Crystal & Symmetry & Case & Theory & Remark & Result \\
\hline
monoclinic hafnium dioxide & P2$_{1}$/c & N interstitial defect (N$_{\mathrm{i}}$) & r2SCAN with HSE06 band edges & a lower state may be missing; the host's gap may be too narrow & E(3+/2+) - E$_{VBM}$ 0.81 eV; E$_{CBM}$ - E(3+/2+) 4.88 eV; E(2+/+) - E$_{VBM}$ 1.81 eV; E$_{CBM}$ - E(2+/+) 3.88 eV \\
rhombohedral intermetallic LaRh$_{3}$ & R$\bar{3}$m & r2SCAN lattice parameters and atomic positions & r2SCAN & - & ballistic conductance per unit area across the (0001) plane 0.527 ×10¹⁵ S/m²; ballistic conductance per unit area across the (10$\bar{1}$0) plane 0.625 ×10¹⁵ S/m²; ballistic conductance per unit area across the (11$\bar{2}$0) plane 0.641 ×10¹⁵ S/m²; ballistic conductance per unit area across the (10$\bar{1}$1) plane 0.621 ×10¹⁵ S/m² \\
Si(100)-(2×1):F with one F on each dimer atom & - & etch step (*Si)2(*SiF)Si• + CH3F(g) → (*Si)2(*SiF)SiF + CH3(g) (the dangling bond taking F from CH3F), 1.18 nm² slab cell & rev-vdW-DF2//r2SCAN+rVV10 & not checked against measurements & E$_{ads}$ before reaction (negative = bound) -0.40 eV; ΔE (separated reactants → separated products) -0.68 eV; E(adsorbed products) − E(separated reactants) -0.82 eV; E$_{des}$ of the gaseous product 0.15 eV \\
aqueous [BF(OH)3]⁻ & - & tetrahedral, singlet & B3LYP-D4/C-PCM with no outer waters & - & d(B–F) 1.479 Å; d(B–OH) 1.460 Å \\
amorphous InGaZnO$_{4}$ (a-InGaZnO$_{4}$) & - & Ga atom (bonded to 4 O; 3.93 Å from the defect) at an O vacancy holding one H (charge +1; as H on metal; the missing O was bonded to 1 In, 1 Ga and 2 Zn; nearest metals Ga at 1.9 Å, In at 2.3 Å, Zn at 2.6 Å, Zn at 3.1 Å and In at 3.6 Å) & LAK on r2SCAN geometries & such values missed their lab check; a learned potential made the glass; includes a lasting rearrangement of the glass & gallium-71 quadrupolar coupling C_Q 14.7 MHz \\
GaCl$_{2}$(NH$_{3}$) → GaCl(NH$_{3}$) + Cl (gas phase) & - & - & PBE0-D3(BJ)//ωB97X-D3(BJ) & not checked against measurements & 0 K bond dissociation energy 2.62 eV \\
Al in place of one Ti atom 1.0 Å below the Si-terminated C49-TiSi2(021) surface & - & axes a < c < b, Al relaxes off the site & BEEF-vdW on rescaled rev-vdW-DF2 geometries & the same calculation in rev-vdW-DF2 missed its lab check on pure metals; the real surface would probably be partly covered by its own adatoms; reference state: metastable, as a structure with a displaced host atom lies lower & solute segregation energy (zero at the corresponding site 4.5 Å deep, negative where this site is more stable) -1.26 eV \\
the aqueous cleavage of the Si-N bond of Si(OH)3-NHBH2 (a cluster model of SiBN) by HF2⁻ & - & 3 further explicit waters, etchant at 1 mol/L, associative path & ωB97M-V/C-PCM//B3LYP-D4 & this method missed its lab check; in ωB97M-V/SMD it lies below a neighboring minimum, so is no barrier from that side & Gibbs free energy change from the isolated reactants to the second transition state (hydrogen transfer) at 25 °C 70.0 kJ mol⁻¹ \\
amorphous WO3 with 4.1 OH per nm² (a model of tungsten's native oxide) versus methylated amorphous SiO2 (a model of SiOCH), with 2.8 Si-CH3 and 1.4 OH per nm² & - & initial uptake of bis(ethylcyclopentadienyl)ruthenium after the inhibitor (dimethylamino)trimethylsilane (100 Pa; a layer with a one-molecule gap in each cell wherever it stays, which leaves SiOCH with none), precursor at 10 Pa & transition-state theory on r2SCAN+rVV10 (no better than guessing on published processes) & this method missed its lab check on sticking probabilities; first steps on ideal surfaces, not a film's selectivity; one patch of a glass that a learned potential made; the limits are for a further step that takes 1 s or no time; the slab may have a lower form; this approach missed its lab check on selectivity; uptake on SiOCH may be too high; uptake on oxidised W may be too low & lower-bound estimate of the decadic logarithm of the uptake-rate ratio of oxidised W to SiOCH at 150 °C -9.3; upper limit of the base-10 logarithm of the uptake rate on oxidised tungsten relative to SiOCH at 150 °C -5.4 \\
0.50 ML O/W(110) in the (2×1) phase (3-fold hollow sites) & - & reaction Hf(NMe2)4 → C8H23HfN4* + H* (by C-H scission, on the surface's metal atoms; Hf(NMe2)4 = tetrakis(dimethylamido)hafnium), in-plane cell area 1.13 nm² & RPBE//r2SCAN+rVV10 & not checked against measurements & E(adsorbed products) − E(separated reactants) 0.86 eV \\
bare Cu$_{2}$O(111) surface & - & ordered monolayer of the carboxylic acid C12H22O2 (R-COOH → RCOO* + H*, R = undec-10-enyl, H* on a surface anion), Γ = 4.84 molecules nm⁻², 3/cell & r2SCAN+rVV10 on rev-vdW-DF2 geometries & not checked against measurements; a non-stoichiometric surface may be more stable; not every molecule is bonded to the surface; protons moved, so the layer isn't quite the equation's product; includes a rearrangement of the surface & per-molecule reaction energy ΔE$_{r}$ (from the uncoated surface and gaseous reactant, ΔE$_{r}$ < 0 favorable) -2.22 eV \\
H interstitial in amorphous In-Ga-Zn-O (In:Ga:Zn = 4:1:1) & - & q = -1, H–In = 1.88 and 1.99 Å, nearest O at 2.69 Å from H & r2SCAN & a learned potential made the glass; this method's wavenumbers just missed their lab check & harmonic ν$_{max}$ of H 1404 cm-1; Bader net charge on hydrogen -0.44 e \\